Q: What does r2SCAN give for Nb2 O8 Sr3 (R-3m)?
A: The energy of formation is -3.14 eV/atom.

Q: What does r2SCAN give for Y2Co3Si5 (C2/c) (remark: the magnetic order is undecided)?
A: The net moment is 0.08 μB/atom.